Compound & System & Method & Remark & s contribution to the local spin moment in the PAW sphere [electrons] & p component of the local spin magnetization in the PAW sphere [electrons] \\
\hline
low-density a-InGaZnO$_4$ model with ρ = 5.24 g·cm⁻³ & O atom (neighbours Ga at 1.81 Å (which has 3 O), In at 2.15 Å (5 O), In at 2.18 Å (5 O); 2.79 Å from the defect) at an O vacancy (charge +1; the missing O was bonded to 2 Ga and 2 Zn; nearest metals Ga at 1.7 Å, Ga at 1.9 Å, Zn at 2.5 Å, Zn at 3.3 Å and Zn at 3.7 Å) & LAK on r2SCAN geometries & a learned potential made the glass; this form is never the stable one in HSE06 & 0.006 & 0.059 \\